Simulation summary

At the LAK on r2SCAN geometries level, an O atom (bonded to 1 In, 2 Ga and 1 Zn; 2.31 Å from the defect) at interstitial H (charge -1; as H on metal; nearest metals Ga at 1.8 Å, In at 1.8 Å, Zn at 2.5 Å, In at 2.8 Å and Ga at 2.8 Å) in amorphous In-Ga-Zn oxide (In:Ga:Zn = 4:2:3) (remark: such values missed their lab check; a learned potential made the glass; usually not the lowest form at this charge) shows a C_Q (e²qQ/h) of ¹⁷O of -2.21 MHz.
At the LAK on r2SCAN geometries level, an O atom (bonded to 1 Ga and 3 Zn; 3.28 Å from the defect) at an O vacancy holding two H (charge +2; as one H on metal and a hydroxyl; the missing O was bonded to 1 In, 1 Ga and 2 Zn; nearest metals Ga at 1.9 Å, Zn at 2.0 Å, Zn at 2.2 Å, In at 3.1 Å and Ga at 3.5 Å) in amorphous In-Ga-Zn oxide (In:Ga:Zn = 1:3:6) (remark: such values missed their lab check; a learned potential made the glass) shows a C_Q (e²qQ/h) of ¹⁷O of 3.69 MHz.
At the r2SCAN meta-GGA level, an O atom (bonded to 1 Ga and 2 Zn; 2.13 Å from the defect) at interstitial H (charge -1; as a hydroxyl; nearest metals Zn at 2.4 Å, Zn at 2.6 Å, In at 2.8 Å, In at 2.8 Å and In at 2.9 Å) in am-InGaZnO₄ (remark: such values missed their lab check; a learned potential made the glass; it may ionize in a larger cell; metals trap two of the electrons, and in HSE06 such forms are almost never as stable as charge +1) shows a C_Q (e²qQ/h) of ¹⁷O of 4.98 MHz and an asymmetry ηQ of the quadrupole coupling tensor of 0.43.
At the r2SCAN meta-GGA level, an O atom (bonded to 2 Ga and 2 Zn; 2.76 Å from the defect) at an O vacancy holding one H (charge +1; as H on metal; the missing O was bonded to 1 In and 2 Ga; nearest metals Ga at 1.8 Å, In at 2.1 Å, Ga at 2.8 Å, Ga at 3.2 Å and Ga at 3.2 Å) in amorphous mixed oxide of indium, gallium and zinc in the atomic proportions 1:3:2 (remark: such values missed their lab check; a learned potential made the glass) shows a C_Q (e²qQ/h) of ¹⁷O of -2.25 MHz and an asymmetry ηQ of the quadrupole coupling tensor of 0.79.
At the r2SCAN meta-GGA level, an O atom (bonded to 1 In and 2 Ga; 2.88 Å from the defect) at an O vacancy (charge +2; the missing O was bonded to 2 In and 2 Ga; nearest metals In at 2.2 Å, Ga at 2.4 Å, In at 2.5 Å, Ga at 2.6 Å and Ga at 3.4 Å) in non-crystalline In-Ga oxide of metal composition In:Ga = 3:1 (remark: such values missed their lab check; a learned potential made the glass; includes a lasting rearrangement of the glass) shows a C_Q (e²qQ/h) of ¹⁷O of 4.91 MHz and an asymmetry ηQ of the quadrupole coupling tensor of 0.45.
At the LAK on r2SCAN geometries level, an O atom (bonded to 3 In and 1 Ga; 3.30 Å from the defect) at an O vacancy (charge 0; the missing O was bonded to 2 In and 1 Ga; nearest metals Ga at 1.6 Å, In at 1.9 Å, In at 2.6 Å, In at 3.5 Å and In at 3.7 Å) in amorphous mixed oxide of indium, gallium and zinc in the atomic proportions 3:1:1 (remark: such values missed their lab check; a learned potential made the glass; it may ionize in a larger cell; the sign means little, as η is near 1) shows a C_Q (e²qQ/h) of ¹⁷O of 2.40 MHz.
At the HSE06 on r2SCAN geometries level, an O atom (bonded to 2 In and 1 Ga; 3.91 Å from the defect) at interstitial H (charge -1; as H on metal; nearest metals Zn at 1.6 Å, Ga at 1.8 Å, In at 3.0 Å, In at 3.2 Å and Zn at 3.3 Å) in amorphous mixed oxide of indium, gallium and zinc in the atomic proportions 2:1:1 (remark: such values missed their lab check; a learned potential made the glass; usually not the lowest form at this charge) shows a C_Q (e²qQ/h) of ¹⁷O of 5.60 MHz.
According to LAK on r2SCAN geometries, an O atom (bonded to 4 In; 3.50 Å from the defect) at an O vacancy holding one H (charge -1; as H on metal; the missing O was bonded to 3 In; nearest metals In at 1.8 Å, In at 1.9 Å, In at 2.2 Å, In at 3.5 Å and In at 3.5 Å) in amorphous In2O3 (remark: such values missed their lab check; a learned potential made the glass; it may ionize in a larger cell; metals trap two of the electrons, and in HSE06 such forms are almost never as stable as charge +1) has a C_Q (e²qQ/h) of ¹⁷O of -1.91 MHz.
According to HSE06 on r2SCAN geometries, an O atom (bonded to 1 In and 2 Ga; 3.02 Å from the defect) at an O vacancy (charge 0; the missing O was bonded to 2 In and 1 Ga; nearest metals Ga at 1.7 Å, In at 1.9 Å, In at 2.0 Å, Ga at 3.7 Å and In at 3.7 Å) in non-crystalline In-Ga oxide of metal composition In:Ga = 1:1 (remark: such values missed their lab check; a learned potential made the glass; the structure isn't a minimum in HSE06) has a C_Q (e²qQ/h) of ¹⁷O of 6.09 MHz.
At the r2SCAN meta-GGA level, an O atom (bonded to 3 In and 1 Zn at 2.11 to 2.18 Å) in amorphous mixed oxide of indium, gallium and zinc in the atomic proportions 10:1:1 (pristine, quenched model 1) (remark: such values missed their lab check; a learned potential made the glass) shows a C_Q (e²qQ/h) of ¹⁷O of 1.70 MHz and an asymmetry ηQ of the quadrupole coupling tensor of 0.69.
According to HSE06 on r2SCAN geometries, an O atom (bonded to 1 In and 3 Zn; 3.86 Å from the defect) at interstitial H (charge +1; as a hydroxyl; nearest metals Ga at 2.4 Å, Zn at 2.5 Å, Zn at 2.6 Å, Zn at 2.8 Å and Ga at 2.9 Å) in amorphous mixed oxide of indium, gallium and zinc in the atomic proportions 1:1:2 (remark: such values missed their lab check; a learned potential made the glass) has a C_Q (e²qQ/h) of ¹⁷O of -0.85 MHz.
At the HSE06 on r2SCAN geometries level, an O atom (bonded to 1 In and 2 Zn at 1.91 to 2.04 Å) in amorphous mixed oxide of indium, gallium and zinc in the atomic proportions 5:1:6 (pristine, quenched model 3) (remark: such values missed their lab check; a learned potential made the glass) shows a C_Q (e²qQ/h) of ¹⁷O of 4.54 MHz.
According to HSE06 on r2SCAN geometries, an O atom (bonded to 2 In, 1 Ga and 1 Zn; 2.82 Å from the defect) at interstitial H (charge +1; as a hydroxyl; nearest metals Ga at 2.4 Å, In at 2.6 Å, In at 2.9 Å, Zn at 3.0 Å and Ga at 3.1 Å) in amorphous In-Ga-Zn oxide (In:Ga:Zn = 2:3:1) (remark: such values missed their lab check; a learned potential made the glass; includes a lasting rearrangement of the glass) has a C_Q (e²qQ/h) of ¹⁷O of 1.86 MHz.
According to r2SCAN meta-GGA, an O atom (bonded to 3 Ga at 1.87 to 1.91 Å) in amorphous Ga2O3 (defect-free, quenched sample 3) (remark: such values missed their lab check; a learned potential made the glass) has a C_Q (e²qQ/h) of ¹⁷O of 5.88 MHz and an asymmetry ηQ of the quadrupole coupling tensor of 0.29.
At the r2SCAN meta-GGA level, an O atom (bonded to 1 In and 2 Ga at 1.85 to 2.18 Å) in non-crystalline In-Ga oxide of metal composition In:Ga = 1:2 (pristine, quenched model 1) (remark: such values missed their lab check; a learned potential made the glass) shows a C_Q (e²qQ/h) of ¹⁷O of 4.94 MHz and an asymmetry ηQ of the quadrupole coupling tensor of 0.61.
At the r2SCAN with semicore states level, an O atom (bonded to 2 In and 1 Ga at 1.84 to 2.14 Å) in amorphous mixed oxide of indium, gallium and zinc in the atomic proportions 5:1:3 (pristine, quenched model 2) (remark: such values missed their lab check; a learned potential made the glass) shows a C_Q (e²qQ/h) of ¹⁷O of 5.37 MHz.